First-principles data

a regular Si atom (as a self-trapping site) near the interface of SiO2 on Si(110) (4.0 Å deep in the a-SiO2 layer measured from interface 2, bonded to 4 O) was studied in HISS (remark: one site in one model; shallow levels aren't counted), where its equilibrium charge state for any Fermi level position in the Si gap equals 0.00 e.
Within TASK, an O vacancy near the interface of a HfO2 and SiO2 bilayer on Si(110), HfO2 outermost (a-SiO2 on the top Si(110) face, 1.2 Å into the SiO2 from interface 1, site coordination 2 Si) (remark: one site in one model; shallow levels aren't counted; the defect moves or rebonds away from this site) is found to have an equilibrium charge state for any Fermi level position in the Si gap of 0.00 e.